Formula  Space group  Method  Result
Hf<sub>6</sub>MoAl  #139  r2SCAN  interband imaginary permittivity ε″ at 0.5 eV 93; interband imaginary permittivity ε″ at 0.75 eV 58; interband imaginary permittivity ε″ at 1 eV 41; interband imaginary permittivity ε″ at 1.25 eV 35; interband imaginary permittivity ε″ at 1.5 eV 27; interband imaginary permittivity ε″ at 2 eV 23
Nb<sub>3</sub>WRe  #63  r2SCAN  interband imaginary permittivity ε″ at 0.5 eV 69; interband imaginary permittivity ε″ at 0.75 eV 43; interband imaginary permittivity ε″ at 1 eV 49; interband imaginary permittivity ε″ at 1.25 eV 36; interband imaginary permittivity ε″ at 1.5 eV 34; interband imaginary permittivity ε″ at 2 eV 27
ZrMnCoP2  I-4m2  r2SCAN  interband imaginary permittivity ε″ at 0.5 eV 52; interband imaginary permittivity ε″ at 0.75 eV 48; interband imaginary permittivity ε″ at 1 eV 36; interband imaginary permittivity ε″ at 1.25 eV 27; interband imaginary permittivity ε″ at 1.5 eV 21; interband imaginary permittivity ε″ at 2 eV 15
TiRuO<sub>4</sub>  #65  r2SCAN  interband imaginary permittivity ε″ at 3 eV 7.7; interband imaginary permittivity ε″ at 5 eV 6.2